{"compound": "AgNi2PdO4", "space_group": "C2/m", "system": "double counting: fixed, bands: r2scan, kelvin: 600", "method": "r2SCAN+DMFT at 600 K with a fixed double counting, paramagnetic, with an assumed rate for phonons", "paramagnet's resistivity at 600 K by DMFT [μΩ cm]": 126}
{"compound": "Zr5N4", "space_group": "I4/m", "method": "DFT (r2SCAN)", "bulk modulus [GPa]": 220}
{"compound": "Sr3(BO3)P", "space_group": "P63/mmc", "method": "DFT (r2SCAN)", "electronic permittivity behind the polarons": 4.39, "static permittivity behind the polarons": 11.9}
{"compound": "TaMo3", "space_group": "Fm-3m", "method": "DFT (r2SCAN)", "magnetic moment [μB per atom]": 0.00}
{"compound": "ZrNb2C3", "space_group": "Immm", "method": "linear response in r2SCAN", "electron-phonon coupling λ": 0.75}
{"compound": "lutetium calcium oxyborate (Ca4LuO(BO3)3)", "space_group": "Cm", "system": "(001) face", "method": "DFT (r2SCAN)", "surface energy [J/m²]": 1.09}
{"compound": "Hf3GeO8", "space_group": "P-43m", "method": "r2SCAN, for one domain at 0 K", "size of the longitudinal piezoelectric coefficient d along c [pC/N]": 0.0}
{"compound": "BeB2S4", "space_group": "I-42m", "method": "DFT (r2SCAN)", "volume [Å³ per atom]": 14.0}